Relaxed structures from a DFT study of Hf(NMe2)4 adsorbed on AlN(0001), with OH on three in four of the top Al atoms and H2O on the rest

They can include metastable forms and reference structures, such as a clean host or a free molecule. Learned potentials proposed many of the starting structures, and made any amorphous part.

A slab (Al48C8H48HfN52O12), relaxed in r2SCAN+rVV10 with the first 57 atoms held:
169
Lattice="10.7517 0 0 -5.3759 9.3113 0 0 0 35" pbc="T T F"
H 1.787 0.009 5.001
H -0.886 1.552 5
H 1.787 3.095 5.001
H 7.163 3.113 5
H 4.49 4.656 5.001
H 1.786 6.216 5.001
H 7.163 6.199 5.001
H -0.886 7.76 5.001
H 1.787 9.302 5.001
N 7.169 0.002 6.023
N 4.48 1.552 6.023
N 9.854 1.552 6.022
N 1.793 3.105 6.023
N 7.169 3.102 6.023
N -0.896 4.656 6.023
N 4.478 4.656 6.023
N -3.583 6.209 6.023
N 1.793 6.206 6.023
N -0.898 7.76 6.023
N 4.48 7.759 6.023
N -3.583 9.31 6.023
Al 3.62 0.064 6.588
Al 0.896 1.552 6.617
Al 6.199 1.552 6.587
Al 3.621 3.04 6.587
Al -1.756 3.167 6.588
Al 0.823 4.655 6.587
Al 6.272 4.655 6.618
Al -1.755 6.144 6.587
Al 3.62 6.271 6.587
Al 0.896 7.76 6.617
Al 6.199 7.759 6.587
Al 3.621 9.248 6.588
N 3.584 0 8.482
N 8.96 0 8.482
N 0.896 1.552 8.482
N 6.272 1.552 8.482
N -1.792 3.104 8.482
N 3.584 3.104 8.482
N 0.896 4.656 8.482
N 6.272 4.656 8.482
N -1.792 6.207 8.482
N 3.584 6.207 8.482
N -4.48 7.759 8.482
N 0.896 7.759 8.482
Al 1.792 0 9.071
Al 7.168 0 9.071
Al -0.896 1.552 9.071
Al 4.48 1.552 9.071
Al 1.792 3.104 9.071
Al 7.168 3.104 9.071
Al -0.896 4.656 9.071
Al 4.48 4.656 9.071
Al -3.584 6.207 9.071
Al 1.792 6.207 9.071
Al -0.896 7.759 9.071
Al 4.48 7.759 9.071
N 1.782 0.009 10.943
N 9.851 1.552 10.941
N -3.577 6.201 10.944
N 4.477 7.748 10.948
N 7.163 0.001 10.957
N 4.482 1.557 10.958
N 1.797 3.107 10.96
N 7.16 3.109 10.951
N -0.882 4.651 10.954
N 4.48 4.654 10.956
N 1.792 6.211 10.966
N -0.895 7.759 10.951
Al 3.576 0.006 11.542
Al 6.272 7.753 11.541
Al 0.883 1.564 11.558
Al 6.271 1.56 11.578
Al 3.589 3.106 11.594
Al 8.955 3.106 11.559
Al 0.904 4.655 11.598
Al 6.268 4.661 11.576
Al -1.785 6.195 11.561
Al 3.587 6.199 11.587
Al 0.894 7.761 11.571
Al 3.589 9.305 11.551
N 0.863 1.562 13.427
N 8.946 3.105 13.424
N 6.27 4.677 13.446
N -1.768 6.191 13.44
N -4.471 7.755 13.406
N -1.823 9.308 13.416
N 3.588 9.289 13.422
N 6.276 1.556 13.477
N 3.599 3.1 13.49
N 0.92 4.654 13.501
N 3.592 6.195 13.482
N 0.876 7.777 13.461
Al 1.759 0.006 13.962
Al 7.181 0.006 14.01
Al 9.816 1.55 14.047
Al -0.921 7.758 13.985
Al 4.499 7.755 14.049
Al 4.473 1.522 14.087
Al 1.794 3.074 14.093
Al 7.172 3.125 14.066
Al -0.893 4.625 14.079
Al 4.495 4.656 14.105
Al -3.566 6.215 14.052
Al 1.798 6.226 14.092
O 1.48 0.065 15.799
O 4.378 1.133 15.782
O 9.592 1.412 15.781
O 1.833 2.754 15.831
O 7.059 3.276 15.815
O -0.969 4.366 15.806
O -3.319 6.454 15.766
O 1.794 6.573 15.804
O -1.182 7.858 15.806
O 4.684 7.865 15.808
O 1.983 9.104 15.826
O 4.71 4.609 15.897
H 5.602 4.159 15.97
H -2.054 7.362 16.018
H 1.983 8.079 16.003
H -1.205 8.848 16.042
H -4.749 8.873 16.019
H 8.201 0.226 16.121
H 1.42 1.026 16.061
H -1.094 2.271 16.221
H 2.723 2.759 16.203
H 7.837 3.728 16.176
H 4.844 7.008 16.222
H -0.358 4.845 16.371
H 4.573 1.744 16.544
H 2.265 6.08 16.525
H 6.864 6.151 16.502
H 1.198 4.038 17.709
H -2.486 5.25 17.837
H 6.65 2.04 17.912
H 0.552 5.676 17.932
N 4.61 2.513 18.129
H 3.212 0.924 18.226
N 2.634 5.511 18.172
H -3.418 7.591 18.157
H 5.626 0.666 18.292
Hf 4.516 4.614 18.306
C 1.295 4.951 18.299
N 6.246 5.777 18.267
H 2.003 7.529 18.341
H 5.595 7.787 18.328
C 5.788 1.733 18.505
H 7.269 3.933 18.456
C 7.458 5.007 18.543
H 2.531 2.51 18.563
C 6.44 7.171 18.641
C 3.423 1.89 18.711
C 2.679 6.813 18.833
H 3.684 7.245 18.791
H 1.027 4.74 19.344
H 6.017 1.827 19.578
H -2.911 5.189 19.557
H -4.181 7.294 19.725
H 3.533 1.709 19.788
H 2.394 6.745 19.891
N 4.472 4.639 20.374
H 2.518 3.832 20.452
H 6.361 5.447 20.829
C 3.302 4.201 21.112
C 5.464 5.088 21.324
H 2.874 5.02 21.712
H 3.546 3.39 21.816
H 5.761 4.282 22.014
H 5.077 5.909 21.951

A slab (Al48C8H48HfN52O12), relaxed in r2SCAN+rVV10 with the first 57 atoms held:
169
Lattice="10.7517 0 0 -5.3759 9.3113 0 0 0 35" pbc="T T F"
H 1.787 0.009 5.001
H -0.886 1.552 5
H 1.787 3.095 5.001
H 7.163 3.113 5
H 4.49 4.656 5.001
H 1.786 6.216 5.001
H 7.163 6.199 5.001
H -0.886 7.76 5.001
H 1.787 9.302 5.001
N 7.169 0.002 6.023
N 4.48 1.552 6.023
N 9.854 1.552 6.022
N 1.793 3.105 6.023
N 7.169 3.102 6.023
N -0.896 4.656 6.023
N 4.478 4.656 6.023
N -3.583 6.209 6.023
N 1.793 6.206 6.023
N -0.898 7.76 6.023
N 4.48 7.759 6.023
N -3.583 9.31 6.023
Al 3.62 0.064 6.588
Al 0.896 1.552 6.617
Al 6.199 1.552 6.587
Al 3.621 3.04 6.587
Al -1.756 3.167 6.588
Al 0.823 4.655 6.587
Al 6.272 4.655 6.618
Al -1.755 6.144 6.587
Al 3.62 6.271 6.587
Al 0.896 7.76 6.617
Al 6.199 7.759 6.587
Al 3.621 9.248 6.588
N 3.584 0 8.482
N 8.96 0 8.482
N 0.896 1.552 8.482
N 6.272 1.552 8.482
N -1.792 3.104 8.482
N 3.584 3.104 8.482
N 0.896 4.656 8.482
N 6.272 4.656 8.482
N -1.792 6.207 8.482
N 3.584 6.207 8.482
N -4.48 7.759 8.482
N 0.896 7.759 8.482
Al 1.792 0 9.071
Al 7.168 0 9.071
Al -0.896 1.552 9.071
Al 4.48 1.552 9.071
Al 1.792 3.104 9.071
Al 7.168 3.104 9.071
Al -0.896 4.656 9.071
Al 4.48 4.656 9.071
Al -3.584 6.207 9.071
Al 1.792 6.207 9.071
Al -0.896 7.759 9.071
Al 4.48 7.759 9.071
N 1.783 0.009 10.943
N 9.851 1.551 10.941
N -3.577 6.201 10.944
N 4.478 7.747 10.948
N 7.163 0 10.958
N 4.482 1.556 10.959
N 1.797 3.106 10.959
N 7.16 3.109 10.951
N -0.882 4.651 10.953
N 4.481 4.653 10.956
N 1.792 6.211 10.967
N -0.894 7.759 10.952
Al 3.577 0.005 11.544
Al 6.274 7.752 11.542
Al 0.884 1.563 11.559
Al 6.271 1.56 11.579
Al 3.588 3.106 11.593
Al 8.956 3.105 11.558
Al 0.904 4.653 11.596
Al 6.269 4.662 11.576
Al -1.785 6.195 11.562
Al 3.588 6.198 11.586
Al 0.893 7.76 11.571
Al 3.59 9.303 11.55
N 0.864 1.561 13.429
N 8.949 3.103 13.422
N 6.272 4.678 13.447
N -1.768 6.189 13.44
N -4.469 7.755 13.407
N -1.822 9.308 13.418
N 3.589 9.286 13.421
N 6.277 1.556 13.48
N 3.598 3.1 13.487
N 0.92 4.652 13.497
N 3.594 6.193 13.481
N 0.876 7.774 13.464
Al 1.76 0.005 13.966
Al 7.182 0.004 14.004
Al 9.817 1.548 14.046
Al -0.922 7.757 13.99
Al 4.501 7.753 14.05
Al 4.472 1.524 14.087
Al 1.794 3.074 14.096
Al 7.175 3.126 14.063
Al -0.89 4.623 14.077
Al 4.497 4.653 14.104
Al -3.564 6.216 14.059
Al 1.799 6.222 14.085
O 1.473 0.068 15.801
O 4.358 1.153 15.784
O 9.581 1.406 15.779
O 1.83 2.764 15.836
O 7.077 3.29 15.811
O -0.96 4.363 15.805
O -3.314 6.472 15.772
O 1.797 6.553 15.801
O -1.199 7.837 15.806
O 4.688 7.86 15.81
O 1.994 9.108 15.822
O 4.716 4.597 15.894
H 5.616 4.163 15.962
H -2.089 7.324 15.998
H 2.003 8.094 16.007
H -4.755 8.871 16.016
H 8.213 0.241 16.109
H 1.405 1.027 16.063
H -1.232 8.811 16.059
H -1.106 2.262 16.224
H 2.724 2.718 16.194
H 7.856 3.751 16.16
H 4.895 7.01 16.218
H -0.339 4.834 16.367
H 4.581 1.757 16.539
H 2.293 6.053 16.487
H 6.896 6.17 16.546
H 6.722 1.998 17.839
H 1.267 4.037 17.758
H -2.386 5.363 17.91
H 0.613 5.671 17.969
H 5.664 0.623 18.102
N 4.704 2.506 18.149
N 2.696 5.516 18.223
N 6.301 5.784 18.19
H 2.075 7.544 18.168
H 3.223 0.997 18.326
H 7.387 3.965 18.336
Hf 4.552 4.6 18.3
C 1.357 4.953 18.345
H 5.626 7.783 18.344
C 5.862 1.658 18.416
H -3.379 7.596 18.38
C 7.515 5.036 18.524
H 2.664 2.619 18.724
C 6.427 7.14 18.711
H 3.733 7.295 18.718
C 3.525 1.944 18.802
C 2.723 6.877 18.753
H 1.085 4.737 19.388
H 6.116 1.628 19.486
H -2.958 5.161 19.578
H 2.385 6.925 19.796
H 6.414 7.162 19.811
H 3.695 1.755 19.871
H 6.429 3.689 20.426
N 4.491 4.535 20.362
H 2.521 5.136 20.785
C 5.621 3.992 21.092
C 3.417 4.789 21.293
H 5.333 3.103 21.676
H 6.038 4.719 21.807
H 3.148 3.877 21.852
H 3.695 5.546 22.044

A slab (Al48C8H48HfN52O12), relaxed in r2SCAN+rVV10 with the first 57 atoms held:
169
Lattice="10.7517 0 0 -5.3759 9.3113 0 0 0 35" pbc="T T F"
H 1.787 0.009 5.001
H -0.886 1.552 5
H 1.787 3.095 5.001
H 7.163 3.113 5
H 4.49 4.656 5.001
H 1.786 6.216 5.001
H 7.163 6.199 5.001
H -0.886 7.76 5.001
H 1.787 9.302 5.001
N 7.169 0.002 6.023
N 4.48 1.552 6.023
N 9.854 1.552 6.022
N 1.793 3.105 6.023
N 7.169 3.102 6.023
N -0.896 4.656 6.023
N 4.478 4.656 6.023
N -3.583 6.209 6.023
N 1.793 6.206 6.023
N -0.898 7.76 6.023
N 4.48 7.759 6.023
N -3.583 9.31 6.023
Al 3.62 0.064 6.588
Al 0.896 1.552 6.617
Al 6.199 1.552 6.587
Al 3.621 3.04 6.587
Al -1.756 3.167 6.588
Al 0.823 4.655 6.587
Al 6.272 4.655 6.618
Al -1.755 6.144 6.587
Al 3.62 6.271 6.587
Al 0.896 7.76 6.617
Al 6.199 7.759 6.587
Al 3.621 9.248 6.588
N 3.584 0 8.482
N 8.96 0 8.482
N 0.896 1.552 8.482
N 6.272 1.552 8.482
N -1.792 3.104 8.482
N 3.584 3.104 8.482
N 0.896 4.656 8.482
N 6.272 4.656 8.482
N -1.792 6.207 8.482
N 3.584 6.207 8.482
N -4.48 7.759 8.482
N 0.896 7.759 8.482
Al 1.792 0 9.071
Al 7.168 0 9.071
Al -0.896 1.552 9.071
Al 4.48 1.552 9.071
Al 1.792 3.104 9.071
Al 7.168 3.104 9.071
Al -0.896 4.656 9.071
Al 4.48 4.656 9.071
Al -3.584 6.207 9.071
Al 1.792 6.207 9.071
Al -0.896 7.759 9.071
Al 4.48 7.759 9.071
N 1.784 0.009 10.944
N 9.851 1.554 10.942
N 7.171 6.195 10.946
N 4.482 7.752 10.94
N 7.158 0.001 10.961
N 4.488 1.555 10.962
N 1.797 3.106 10.958
N 7.161 3.108 10.954
N -0.885 4.65 10.952
N 4.486 4.651 10.96
N 1.788 6.214 10.957
N -0.896 7.76 10.953
Al 3.577 0.008 11.548
Al 6.276 7.75 11.54
Al 3.589 9.303 11.544
Al 0.883 1.562 11.559
Al 6.276 1.564 11.593
Al 3.589 3.102 11.591
Al 8.953 3.106 11.565
Al 0.903 4.657 11.586
Al 6.275 4.654 11.593
Al -1.789 6.196 11.557
Al 3.585 6.205 11.565
Al 0.891 7.759 11.575
N 3.553 0.003 13.423
N 0.862 1.561 13.432
N 8.947 3.109 13.434
N -1.775 6.191 13.429
N 3.587 6.208 13.438
N -4.463 7.75 13.404
N 3.587 9.285 13.406
N 6.289 1.563 13.506
N 3.596 3.093 13.486
N 0.92 4.662 13.48
N 6.281 4.659 13.482
N 0.871 7.77 13.474
Al 1.758 0.004 13.965
Al 9.812 1.549 14.04
Al -0.929 7.756 13.995
Al 4.501 7.752 14.033
Al 1.809 9.305 14.012
Al 4.475 1.523 14.098
Al 1.79 3.083 14.075
Al 7.184 3.121 14.126
Al -0.884 4.645 14.062
Al 4.482 4.67 14.068
Al -3.565 6.215 14.071
Al 1.807 6.224 14.081
O 9.542 1.288 15.743
O 1.458 0.039 15.797
O 4.438 1.137 15.792
O 1.677 2.847 15.817
O -0.969 4.526 15.81
O 4.452 4.819 15.823
O -3.336 6.492 15.781
O 1.911 6.495 15.821
O -1.216 7.808 15.795
O 4.712 7.846 15.793
O 2.047 9.108 15.829
O 7.317 3.295 15.918
H 8.328 0.237 16.003
H 8.2 3.743 16.001
H -2.125 7.276 15.969
H 2.074 8.114 16.038
H -4.767 8.796 15.989
H 1.353 0.978 16.086
H -1.239 8.769 16.068
H -0.165 4.194 16.227
H 4.895 6.973 16.167
H 2.441 3.132 16.33
H 5.213 4.413 16.253
H 2.633 6.023 16.254
H 4.928 1.602 16.511
H 9.387 1.934 16.453
H 7.264 5.895 16.579
H 3.252 2.042 17.943
H 0.252 2.695 17.917
H 3.852 3.707 17.986
H -1.533 5.796 18.02
H 10.082 0.42 18.093
N 5.337 2.217 18.189
N 7.168 5.319 18.163
H 5.849 6.97 18.199
H 4.762 0.177 18.302
Hf 7.176 3.212 18.349
H 8.363 0.189 18.355
N 8.985 2.21 18.357
C 3.987 2.712 18.415
H 5.065 5.408 18.435
H -2.571 7.153 18.424
H -0.718 4.039 18.529
H 6.458 0.479 18.636
C 9.215 0.803 18.648
C -0.549 2.965 18.622
C -2.413 6.079 18.6
C 5.968 5.98 18.667
C 5.454 0.886 18.779
H 3.732 2.756 19.483
H -0.164 2.78 19.636
H 9.403 0.634 19.719
H -2.209 5.947 19.673
H 6.001 6.135 19.754
H 5.246 0.896 19.858
N 7.11 3.215 20.41
H 5.156 4.024 20.438
H 9.002 2.436 20.889
C 5.927 3.661 21.12
C 8.1 2.797 21.376
H 5.483 2.849 21.719
H 6.156 4.48 21.819
H 7.718 1.987 22.019
H 8.386 3.621 22.049

A slab (Al48C8H48HfN52O12), relaxed in r2SCAN+rVV10 with the first 57 atoms held:
169
Lattice="10.7517 0 0 -5.3759 9.3113 0 0 0 35" pbc="T T F"
H 1.787 0.009 5.001
H -0.886 1.552 5
H 1.787 3.095 5.001
H 7.163 3.113 5
H 4.49 4.656 5.001
H 1.786 6.216 5.001
H 7.163 6.199 5.001
H -0.886 7.76 5.001
H 1.787 9.302 5.001
N 7.169 0.002 6.023
N 4.48 1.552 6.023
N 9.854 1.552 6.022
N 1.793 3.105 6.023
N 7.169 3.102 6.023
N -0.896 4.656 6.023
N 4.478 4.656 6.023
N -3.583 6.209 6.023
N 1.793 6.206 6.023
N -0.898 7.76 6.023
N 4.48 7.759 6.023
N -3.583 9.31 6.023
Al 3.62 0.064 6.588
Al 0.896 1.552 6.617
Al 6.199 1.552 6.587
Al 3.621 3.04 6.587
Al -1.756 3.167 6.588
Al 0.823 4.655 6.587
Al 6.272 4.655 6.618
Al -1.755 6.144 6.587
Al 3.62 6.271 6.587
Al 0.896 7.76 6.617
Al 6.199 7.759 6.587
Al 3.621 9.248 6.588
N 3.584 0 8.482
N 8.96 0 8.482
N 0.896 1.552 8.482
N 6.272 1.552 8.482
N -1.792 3.104 8.482
N 3.584 3.104 8.482
N 0.896 4.656 8.482
N 6.272 4.656 8.482
N -1.792 6.207 8.482
N 3.584 6.207 8.482
N -4.48 7.759 8.482
N 0.896 7.759 8.482
Al 1.792 0 9.071
Al 7.168 0 9.071
Al -0.896 1.552 9.071
Al 4.48 1.552 9.071
Al 1.792 3.104 9.071
Al 7.168 3.104 9.071
Al -0.896 4.656 9.071
Al 4.48 4.656 9.071
Al -3.584 6.207 9.071
Al 1.792 6.207 9.071
Al -0.896 7.759 9.071
Al 4.48 7.759 9.071
N 1.783 0.011 10.947
N 9.847 1.556 10.945
N 7.172 6.197 10.944
N 4.483 7.754 10.945
N 4.485 1.555 10.956
N 1.797 3.104 10.958
N 7.16 3.108 10.951
N -0.884 4.649 10.953
N 4.479 4.653 10.955
N 1.787 6.213 10.96
N -0.896 7.76 10.955
N 1.787 9.307 10.96
Al 3.578 0.01 11.547
Al -4.474 7.751 11.543
Al 0.88 1.566 11.56
Al 6.274 1.56 11.579
Al 3.59 3.102 11.59
Al 8.949 3.11 11.573
Al 0.905 4.654 11.591
Al 6.268 4.656 11.582
Al -1.787 6.192 11.557
Al 3.585 6.206 11.569
Al 0.891 7.757 11.575
Al 3.591 9.306 11.551
N 3.555 0.005 13.426
N 0.854 1.564 13.433
N 8.936 3.117 13.446
N -1.773 6.187 13.43
N 3.586 6.216 13.444
N -4.457 7.752 13.412
N 3.591 9.292 13.424
N 6.286 1.549 13.473
N 3.601 3.088 13.481
N 0.926 4.654 13.484
N 6.265 4.671 13.456
N 0.871 7.768 13.478
Al 1.759 0.012 13.959
Al 9.807 1.559 14.05
Al -0.933 7.753 13.982
Al 4.505 7.753 14.041
Al 1.806 9.309 13.997
Al 4.489 1.527 14.094
Al 1.797 3.075 14.088
Al 7.156 3.128 14.109
Al -0.882 4.634 14.084
Al 4.477 4.669 14.081
Al -3.569 6.207 14.05
Al 1.807 6.219 14.079
O 1.49 0.057 15.791
O 4.448 1.08 15.79
O 9.508 1.45 15.786
O 1.779 2.736 15.818
O 6.899 3.314 15.824
O -0.884 4.501 15.823
O 4.381 4.788 15.833
O -3.401 6.398 15.805
O 1.879 6.456 15.83
O -1.204 7.821 15.805
O 4.72 7.896 15.794
O 2.016 9.13 15.83
H -2.071 7.329 16.021
H -1.217 8.806 16.05
H -4.758 8.869 15.996
H 8.236 0.29 16.092
H 1.466 1.018 16.067
H 2.054 8.153 16.07
H -1.147 2.307 16.226
H 5.131 4.331 16.244
H -3.203 5.551 16.229
H 2.624 5.98 16.228
H 4.982 7.053 16.192
H 2.53 3.086 16.309
H -0.101 4.835 16.272
H 4.904 1.527 16.52
H 7.432 2.933 16.535
H -2.121 4.827 17.867
H 2.951 1.159 17.967
H 3.061 7.43 17.993
H 3.751 3.522 18.132
H 6.904 4.7 18.221
H 3.944 8.931 18.236
H -0.635 2.819 18.274
H -1.346 9.162 18.445
C 7.897 4.416 18.573
C 3.702 0.859 18.709
N 4.823 1.781 18.725
N 8.025 2.973 18.663
H 0.673 7.295 18.74
C 3.251 8.236 18.714
C 4.353 3.137 18.968
C -1.371 2.61 19.063
H 5.192 3.833 19.081
N 2.025 8.897 19.098
Hf 6.772 1.488 19.33
H 9.454 1.537 19.284
H -2.683 4.899 19.549
H 3.753 7.782 19.582
C 1.026 7.944 19.555
H 3.201 0.813 19.689
H 3.741 3.204 19.88
H -1.058 3.149 19.969
H 0.15 8.46 19.971
H 1.421 7.301 20.355
H 6.299 3.777 21.151
N 6.784 1.735 21.353
C 6.487 3.03 21.929
H 1.943 9.103 21.937
C 7.061 0.755 22.38
H 7.322 3.403 22.541
H 5.597 3 22.577
H 6.198 0.604 23.047
H 7.905 1.068 23.015

A slab (Al48C8H48HfN52O12), relaxed in r2SCAN+rVV10 with the first 57 atoms held:
169
Lattice="10.7517 0 0 -5.3759 9.3113 0 0 0 35" pbc="T T F"
H 1.787 0.009 5.001
H -0.886 1.552 5
H 1.787 3.095 5.001
H 7.163 3.113 5
H 4.49 4.656 5.001
H 1.786 6.216 5.001
H 7.163 6.199 5.001
H -0.886 7.76 5.001
H 1.787 9.302 5.001
N 7.169 0.002 6.023
N 4.48 1.552 6.023
N 9.854 1.552 6.022
N 1.793 3.105 6.023
N 7.169 3.102 6.023
N -0.896 4.656 6.023
N 4.478 4.656 6.023
N -3.583 6.209 6.023
N 1.793 6.206 6.023
N -0.898 7.76 6.023
N 4.48 7.759 6.023
N -3.583 9.31 6.023
Al 3.62 0.064 6.588
Al 0.896 1.552 6.617
Al 6.199 1.552 6.587
Al 3.621 3.04 6.587
Al -1.756 3.167 6.588
Al 0.823 4.655 6.587
Al 6.272 4.655 6.618
Al -1.755 6.144 6.587
Al 3.62 6.271 6.587
Al 0.896 7.76 6.617
Al 6.199 7.759 6.587
Al 3.621 9.248 6.588
N 3.584 0 8.482
N 8.96 0 8.482
N 0.896 1.552 8.482
N 6.272 1.552 8.482
N -1.792 3.104 8.482
N 3.584 3.104 8.482
N 0.896 4.656 8.482
N 6.272 4.656 8.482
N -1.792 6.207 8.482
N 3.584 6.207 8.482
N -4.48 7.759 8.482
N 0.896 7.759 8.482
Al 1.792 0 9.071
Al 7.168 0 9.071
Al -0.896 1.552 9.071
Al 4.48 1.552 9.071
Al 1.792 3.104 9.071
Al 7.168 3.104 9.071
Al -0.896 4.656 9.071
Al 4.48 4.656 9.071
Al -3.584 6.207 9.071
Al 1.792 6.207 9.071
Al -0.896 7.759 9.071
Al 4.48 7.759 9.071
N 9.851 1.552 10.938
N -0.882 4.653 10.947
N 4.474 4.654 10.949
N 7.169 6.198 10.938
N 4.487 7.757 10.945
N 1.8 0.005 10.957
N 4.481 1.552 10.961
N 1.797 3.105 10.96
N 7.159 3.101 10.954
N 1.787 6.213 10.958
N -0.901 7.769 10.962
N 1.787 9.307 10.96
Al -4.47 7.751 11.547
Al 3.59 0.016 11.599
Al 6.264 1.549 11.582
Al 0.886 1.556 11.551
Al -1.792 3.11 11.55
Al 3.592 3.101 11.592
Al 0.902 4.656 11.589
Al 6.263 4.659 11.56
Al -1.791 6.197 11.556
Al 3.585 6.209 11.564
Al 0.887 7.756 11.577
Al 3.591 9.306 11.551
N 0.861 1.547 13.412
N 8.951 3.112 13.416
N 6.254 4.662 13.425
N -1.79 6.182 13.415
N 3.588 6.223 13.437
N -4.453 7.749 13.42
N 3.592 9.296 13.427
N 3.582 0.03 13.521
N 6.269 1.534 13.484
N 3.602 3.098 13.482
N 0.919 4.657 13.492
N 0.876 7.763 13.466
Al 1.765 0.002 13.984
Al 9.82 1.559 14.034
Al 7.166 3.127 14.007
Al -3.576 6.192 14.047
Al 4.509 7.758 14.045
Al 1.808 9.296 13.994
Al 1.795 3.07 14.053
Al -0.899 4.64 14.079
Al 4.477 4.68 14.07
Al 1.807 6.224 14.067
Al -0.921 7.728 14.057
Al 4.488 1.57 14.188
O 1.76 2.607 15.736
O 1.49 0.091 15.811
O 9.557 1.506 15.777
O 6.978 3.22 15.752
O -0.947 4.432 15.821
O 4.383 4.859 15.816
O -3.537 6.254 15.807
O 1.945 6.491 15.825
O -1.036 7.548 15.79
O 4.71 7.913 15.805
O 2.021 9.03 15.827
H 1.447 1.107 15.975
O 4.741 1.674 16.011
H -1.858 7.053 15.989
H 2.036 7.989 15.982
H -4.769 8.93 16.001
H 8.263 0.103 16.1
H 5.597 2.179 16.056
H -0.94 2.352 16.178
H 7.749 2.896 16.225
H 7.364 5.369 16.167
H 2.747 6.067 16.174
H 5.081 7.092 16.163
H 5.102 4.438 16.301
H -0.431 5.08 16.311
H 2.316 2.953 16.459
H -1.125 8.656 17.016
H 7.565 1.515 17.824
H 0.58 2.694 17.873
H 1.687 4.82 17.934
N -1.152 8.907 18.034
H 8.088 3.184 18.102
H 0.354 7.423 18.123
H -3.19 8.383 18.096
H 3.418 4.923 18.213
N 2.624 2.974 18.327
H 0.951 9.074 18.25
H 1.402 1.247 18.449
Hf 4.313 1.811 18.361
H -2.084 7.046 18.404
C 7.451 2.373 18.488
C 2.511 4.409 18.534
C 1.339 2.334 18.579
N 6.071 2.787 18.59
C -2.259 8.11 18.591
C 0.14 8.407 18.554
H 6.365 4.875 18.805
C 5.961 4.014 19.36
H 7.868 2.1 19.471
H 0.981 2.533 19.598
H 4.919 4.235 19.608
H 2.313 4.653 19.588
H 0.106 8.354 19.641
H -2.333 8.281 19.665
H 6.504 3.937 20.313
N 4.246 1.39 20.393
H 2.16 1.099 20.582
H 6.33 1.441 20.707
C 3.062 1.136 21.189
C 5.404 1.277 21.256
H 3.134 0.177 21.728
H 5.466 0.282 21.728
H 2.916 1.913 21.956
H 5.365 2.007 22.081
